Computed values

LAK on r2SCAN geometries gives an In atom (neighbours O at 2.10, 2.17, 2.19, 2.25, 2.31 and 2.32 Å; nearest metal Ga at 3.24 Å; 5.18 Å from the defect) at an O vacancy holding one H (charge 0; as H on metal; the missing O was bonded to 1 In, 1 Ga and 1 Zn; nearest metals Ga at 1.7 Å, Zn at 1.9 Å, In at 2.5 Å, In at 3.7 Å and In at 3.9 Å) in amorphous In-Ga-Zn-O (In:Ga:Zn = 2:1:1) (remark: a learned potential made the glass; it may ionize in a larger cell; this form is never the stable one in HSE06) a l = 0 component of the spin population in the atom's PAW augmentation sphere of 0.006 electrons, a spin-up minus spin-down p occupancy of the atom's PAW sphere of 0.003 electrons and a nd↑ − nd↓ in the atom's PAW sphere of 0.001 electrons.
ωB97M-V//ωB97X-D3(BJ) gives the product complex of the gas-phase protolysis Ir(Me-amd)(CO)2 + CH3OH → Ir(CH3O)(CO)2 + HMe-amd (singlet; HMe-amd: N,N'-dimethylacetamidine, Me-amd: N,N'-dimethylacetamidinate) (remark: not checked against measurements) a ΔH_298 with respect to the isolated reactants of -47.8 kJ mol⁻¹.
DFT-r2SCAN predicts that Sn diffusing by the vacancy mechanism in hexagonal Ta2AlC [#194] (on Al's site, paired with a vacancy of Al) (remark: this method missed its lab check) has a diffusion activation energy at constant vacancy concentration of 0.33 eV.
rev-vdW-DF2 gives *TiI4 + *SiI3 → *TiI3 + *SiI4 on the mixed Si/Ti-terminated Ti5Si3(0001) surface (remark: this method missed its lab check; the program warned about an electronic state; the barrier may be far too high, as the path may not begin at the reactant's lowest pose) an energy barrier measured from the isolated adsorbed reactants of 3.36 eV.
LAK ΔSCF on r2SCAN geometries gives an O atom (neighbours In at 2.14 Å (which has 6 O), In at 2.16 Å (6 O), In at 2.17 Å (5 O), In at 2.21 Å (5 O); 3.04 Å from the defect) at an O vacancy (charge 0; the missing O was bonded to 3 In; nearest metals In at 2.3 Å, In at 2.3 Å, In at 2.4 Å, In at 2.8 Å and In at 3.2 Å) in amorphous In-Zn-O with In:Zn = 5:1 (remark: not checked against measurements; a learned potential made the glass) an O 1s chemical shift in binding energy, referenced to the average of all O sites in the defect-free film of 0.19 eV.
r2SCAN on HSE06 geometries predicts that a vacancy–Nb defect pair (v_O–Nb_Hf) in monoclinic HfO2 (charge 0, spin 1/2, on the O site with 4 Hf at a mean 2.20 Å, about C1 symmetry, nucleus: Hf with 7 O at 2.04 to 2.24 Å, 3.56 Å from the atom with the most spin) has an integrated spin magnetization in the atom's Voronoi volume of 0.003 electrons.
r2SCAN + Landauer transport gives Ti on the Ni site at the (111) twin boundary in MnP-type NiSi (0.88 solute atoms per nm²) (remark: this method missed its lab check on pure metals' clean boundaries; may not be converged) a ΔγGB (specific resistance change from the clean GB) of 0.18 fΩ m², an areal resistance of 1.73 fΩ m², an average probability of electron reflection of 51.5 % and a Landauer conductance per unit area of 0.2971 ×10¹⁵ S/m².
RPBE ΔSCF on r2SCAN+rVV10 geometries gives an F atom (bonded to Sn, and to Cu of the surface; one of 3 alike) of intact adsorbed SnF4 on bare Cu(111) (coverage 1.14 per nm²) (remark: its lab check passed, but had no case like this; partly dissociated, with a bond stretched by over 18%) a F 1s core-level binding energy relative to EF (calibrated against one experimental peak) of 683.59 eV.
rev-vdW-DF2//r2SCAN+rVV10 gives the etch step *RuO3 + *F → RuO3F(g) (the Ru is an adatom, and takes F from the terrace) on Ru(10-10) with 4.4×10¹⁴ F/cm² on its terrace (0.92 nm² cell) (remark: not checked against measurements; its electronic state is in doubt; r2SCAN+rVV10's magnetism here may be an artefact; the open-shell product is less sure; the saddle may be that of another motion) a largest cumulative energy rise from any state to a later one on the reaction and desorption pathway of 6.39 eV.
transition-state theory on RPBE//r2SCAN+rVV10 gives the reaction Ga (adatom) + Si (top layer) → Ga (top layer) + Si (adatom) (an adatom's exchange into the top layer) on clean Si0.75Ge0.25(001)-2×1, strained to the lattice of Si (−1.0%) (2.36 nm² cell) (remark: not checked against measurements; a bare dimer is flat rather than buckled in some state; its electronic state is in doubt; one random arrangement of the alloy) a log10 of the rate constant in s⁻¹ at 400 °C of 1.5, a log10 of the rate constant in s⁻¹ at 600 °C of 4.1, a log10 of the rate constant in s⁻¹ at 800 °C of 5.7 and a log10 of the rate constant in s⁻¹ at 1000 °C of 6.8.
DD-PBE0 on HSE06 geometries gives vanadium incorporated on the Hf sublattice in tetragonal HfSiO4 [#141] (charge -2, spin 3/2, about C2v symmetry, nucleus: Si with 4 O at 1.60 to 1.64 Å, 3.49 Å from the atom with the most spin, mean of 2 alike) an integrated spin magnetization in the atom's Voronoi volume of 0.003 electrons.
DFT-PBEsol gives the band of the bend of OH bonded to Si (mixed with the symmetric Si-O stretch of OH bonded to Si; the 6th highest in wavenumber of 6 such; one mode per cell) at the reacting site before the step Si-O-H* + HfCl4 → Si-O-HfCl3* + HCl (earlier: SiCl4 binds at O-H and loses Cl as HCl, then H2O replaces the grafted group's Cl with OH, releasing HCl (three times)) on OH-terminated α-cristobalite SiO2(101) with 4.9 single Si-OH groups per nm² (1.6 nm² cell) (remark: not checked against measurements) an IR band intensity per simulation cell (electric field along the surface normal) of 38 km/mol.
transition-state theory on r2SCAN+rVV10 gives a single Ta adatom at a B step (with a triangular microfacet) of Zn(0001) (remark: this method missed its lab check on barriers; the prefactor is assumed, and may be tenfold off) an adatom jump rate per path on the terrace at 25 °C of 1.8e-06 s⁻¹, an adatom jump rate per path on the terrace at 100 °C of 0.012 s⁻¹, an adatom jump rate per path on the terrace at 250 °C of 300 s⁻¹ and an adatom jump rate per path on the terrace at 400 °C of 87000 s⁻¹.
LAK on r2SCAN geometries gives a Ga atom (bonded to 4 O; to 5 O without the defect; 2.21 Å from the defect) at an O vacancy holding one H (charge +1; as H on metal; the missing O was bonded to 3 Ga; nearest metals Ga at 1.9 Å, Ga at 2.2 Å, Ga at 2.2 Å, Ga at 3.2 Å and Ga at 3.4 Å) in Ga2O3 in the amorphous phase (remark: such values missed their lab check; a learned potential made the glass) a ⁷¹Ga NMR quadrupolar coupling parameter C_Q of -30.9 MHz.
optB88-vdW//rev-vdW-DF2 predicts that dissociation of adsorbed MoO2Br into MoO2* and Br* on Si-terminated Mo5Si3(110) (remark: this method puts whole depositions too far uphill) has a ΔE_rxn (species adsorbed separately) of 0.01 eV.
DFT-r2SCAN predicts that Na incorporated on the Si sublattice (Na_Si) in tetragonal ZrSiO4 [#141] (remark: this charge state isn't settled) has a shortest Na–O bond length, q = +3 of 2.17 Å, a distance of the Na atom from the lattice site, charge +3 of 1.72 Å, a shortest Na–O bond length, q = +2 of 2.02 Å, a distance of the Na atom from the lattice site, charge +2 of 1.76 Å, a shortest Na–O bond length, q = +1 of 2.00 Å and a distance of the Na atom from the lattice site, charge +1 of 1.64 Å.